First-principles data

DFT-PBEsol gives Sb<sub>Se</sub> in La<sub>2</sub>OSe<sub>2</sub> (Ibam, no. 72) (1 in 12) a M<sub>tot</sub> per cell of 1 Bohr magnetons and a highest spin moment of any atom of 0.216 Bohr magnetons.
DFT-r2SCAN gives Bi<sub>Sn</sub> in ordered Sn<sub>0.125</sub>Ge<sub>0.25</sub>Si<sub>0.625</sub> (P-42m, no. 111) (1 in 4) (remark: doubtful: two programs disagree under PBEsol) a M<sub>tot</sub> per cell of 0.406 Bohr magnetons.
DFT-PBEsol gives neutral Vac<sub>Sn</sub> in yttrium manganese tin oxide Y<sub>2</sub>MnSnO<sub>6</sub> (R3, no. 146) (40-atom cell) a M<sub>tot</sub> per cell of 16 Bohr magnetons and a highest spin moment of any atom of 3.964 Bohr magnetons.
DFT-r2SCAN gives neutral Si<sub>Ru</sub> in Co<sub>3</sub>Ge<sub>3</sub>RuSi (R3, no. 146) (32-atom cell) (remark: doubtful) a M<sub>tot</sub> per cell of 1.602 Bohr magnetons.
DFT-PBEsol predicts that Co<sub>Fe</sub> in calcium iron gallium oxide CaFeGaO<sub>4</sub> (Cmcm, no. 63) (1 in 6) has a M<sub>tot</sub> per cell of 1 Bohr magnetons and a highest spin moment of any atom of 3.637 Bohr magnetons.
DFT (LDA) predicts that Al substituting for Si (site 1 of 4) in TiSi2C3 (Cm) (1 in 16) has a M<sub>tot</sub> per cell of 1 Bohr magnetons and a highest spin moment of any atom of 0.244 Bohr magnetons.
revTPSS predicts that neutral Vac<sub>Zn</sub> in N<sub>2</sub>O<sub>6</sub>Zn (Pa-3, no. 205) (36-atom cell) has a M<sub>tot</sub> per cell of 2 Bohr magnetons and a highest spin moment of any atom of 0.106 Bohr magnetons.
DFT-r2SCAN predicts that a neutral Se-on-B antisite in BPSe4 (I-4) (30-atom cell) (remark: doubtful) has a M<sub>tot</sub> per cell of 0.999 Bohr magnetons and a highest spin moment of any atom of 0.243 Bohr magnetons.
PBEsol+D3(BJ) predicts that neutral Li<sub>In</sub> in orthorhombic InLiS<sub>2</sub> (32-atom cell) (remark: doubtful: the moment doesn't fit the electron count, so bands are partly filled on this k-mesh) has a M<sub>tot</sub> per cell of 1.878 Bohr magnetons and a highest spin moment of any atom of 0.239 Bohr magnetons.
DFT-PBEsol predicts that V substituting for Cd (next to 3 S and 1 Te) in MgCd2STe2 (P3m1) (1 in 8) (remark: doubtful: the moment doesn't fit the electron count, so bands are partly filled on this k-mesh) has a M<sub>tot</sub> per cell of 2.889 Bohr magnetons and a highest spin moment of any atom of 2.231 Bohr magnetons.
mBJ gives Cl<sub>Te</sub> (site 3 of 3) in magnesium telluride MgTe (R3m, no. 160) (1 in 12) (remark: doubtful: the moment doesn't fit the electron count, so bands are partly filled on this k-mesh) a M<sub>tot</sub> per cell of 0.556 Bohr magnetons and a highest spin moment of any atom of 0.021 Bohr magnetons.
r²SCAN+rVV10 predicts that Ag substituting for Pb (3-fold site) in Pb3O4 (P42/mbc) (1 in 12) has a M<sub>tot</sub> per cell of 1 Bohr magnetons and a highest spin moment of any atom of 0.418 Bohr magnetons.
optB88-vdW gives Pb<sub>Al</sub> (site 4 of 4) in Al<sub>3</sub>AsP<sub>2</sub> (P-4m2, no. 115) (1 in 24) (remark: doubtful) a M<sub>tot</sub> per cell of 0.000 Bohr magnetons and a highest spin moment of any atom of 0.000 Bohr magnetons.
DFT (LDA) gives neutral Vac<sub>In</sub> in AgGeInSe<sub>4</sub> (I-4, no. 82) (35-atom cell) a M<sub>tot</sub> per cell of 0.999 Bohr magnetons and a highest spin moment of any atom of 0.237 Bohr magnetons.
DFT-HSE06 gives Te<sub>I</sub> (site 2 of 2) in europium lanthanum iodide EuLaI<sub>4</sub> (C2/c, no. 15) (1 in 16) a M<sub>tot</sub> per cell of 27.67 Bohr magnetons and a highest spin moment of any atom of 6.988 Bohr magnetons.
DFT-PBEsol gives Rh substituting for Ag in chalcopyrite AgInS2 (I-42d) (25% Rh) (remark: doubtful: the moment doesn't fit the electron count, so bands are partly filled on this k-mesh) a M<sub>tot</sub> per cell of 0.566 Bohr magnetons and a highest spin moment of any atom of 0.290 Bohr magnetons.
MS1 gives Ti<sub>Sc</sub> (4-fold site) in calcium magnesium scandium oxide CaMgSc<sub>4</sub>O<sub>8</sub> (R3m, no. 160) (1 in 16) a M<sub>tot</sub> per cell of 1 Bohr magnetons and a highest spin moment of any atom of 0.838 Bohr magnetons.
DFT (LDA) predicts that neutral Vac<sub>N</sub> (4-fold site) in H<sub>3</sub>Li<sub>3</sub>N<sub>2</sub> (Pm, no. 6) (32-atom cell) (remark: doubtful) has a M<sub>tot</sub> per cell of 0.333 Bohr magnetons and a highest spin moment of any atom of 0.062 Bohr magnetons.
DFT-PBEsol predicts that Sr<sub>Sc</sub> in ordered Sc<sub>0.2</sub>Al<sub>0.8</sub>N (I-4m2, no. 119) (1 in 5) has a M<sub>tot</sub> per cell of 1 Bohr magnetons and a highest spin moment of any atom of 0.127 Bohr magnetons.
mTASK predicts that B<sub>Ge</sub> in rutile GeO<sub>2</sub> (25% B) has a M<sub>tot</sub> per cell of 1 Bohr magnetons and a highest spin moment of any atom of 0.351 Bohr magnetons.
DFT-PBEsol gives Fe<sub>Ga</sub> (next to 1 In, 1 S and 2 Se) in a sheet of ordered In<sub>0.25</sub>Ga<sub>0.75</sub>Se<sub>0.75</sub>S<sub>0.25</sub> (1 in 12) a M<sub>tot</sub> per cell of 3 Bohr magnetons and a highest spin moment of any atom of 2.558 Bohr magnetons.
DFT-r2SCAN gives Br<sub>O</sub> (site 2 of 3) in tungsten aluminum oxide WAlO<sub>4</sub> (C2/m, no. 12) (1 in 24) (remark: doubtful: two programs disagree under PBEsol) a M<sub>tot</sub> per cell of 1 Bohr magnetons.
r²SCAN50 predicts that neutral Ca<sub>Zr</sub> in calcium zirconium fluoride CaZrF<sub>6</sub> (Cmme, no. 67) (32-atom cell) has a M<sub>tot</sub> per cell of 2 Bohr magnetons.
DFT-PBEsol gives a neutral K vacancy in K2Na3AuO4 (C2/m) (30-atom cell) (remark: doubtful: the moment doesn't fit the electron count, so bands are partly filled on this k-mesh) a M<sub>tot</sub> per cell of 0.830 Bohr magnetons and a highest spin moment of any atom of 0.085 Bohr magnetons.
EV93 gives Cu substituting for Mg (5-fold site) in Mg3BN3 (P4/mmm) (1 in 24) (remark: doubtful) a M<sub>tot</sub> per cell of 0.997 Bohr magnetons.
optPBE-vdW predicts that In<sub>Pt</sub> in potassium platinum hydride K<sub>3</sub>PtH<sub>5</sub> (P4/mbm, no. 127) (1 in 4) has a M<sub>tot</sub> per cell of 0.987 Bohr magnetons and a highest spin moment of any atom of 0.023 Bohr magnetons.
DFT-r2SCAN predicts that Mo<sub>Nb</sub> in gallium niobium oxide GaNbO<sub>4</sub> (I-4, no. 82) (1 in 4) has a M<sub>tot</sub> per cell of 1 Bohr magnetons.
vdW-DF2 gives Au<sub>Zn</sub> in sodium calcium zinc oxide Na<sub>2</sub>CaZn<sub>2</sub>O<sub>4</sub> (C2/m, no. 12) (1 in 6) a M<sub>tot</sub> per cell of 1 Bohr magnetons and a highest spin moment of any atom of 0.294 Bohr magnetons.
DFT-HSE06 gives Hf<sub>U</sub> in uranium arsenide U<sub>3</sub>As<sub>4</sub> (I-43d, no. 220) (1 in 12) a M<sub>tot</sub> per cell of 21.99 Bohr magnetons.
r²SCAN+rVV10 gives Mn<sub>Cu</sub> in BC<sub>4</sub>CuN<sub>4</sub> (P-43m, no. 215) (1 in 4) a M<sub>tot</sub> per cell of 4 Bohr magnetons and a highest spin moment of any atom of 3.445 Bohr magnetons.
TASK gives a neutral Se vacancy (site 2 of 4) in CrPSe4 (P-1) (36-atom cell) a M<sub>tot</sub> per cell of 17.99 Bohr magnetons and a highest spin moment of any atom of 3.538 Bohr magnetons.
DFT-r2SCAN gives Hf<sub>Mg</sub> in periclase (MgO) (1 in 27) a M<sub>tot</sub> per cell of 1.926 Bohr magnetons.